[r2SCAN+rVV10] BaSr2MgSi2O8 in P-3m1: magnetic moment = 0.00 μB per atom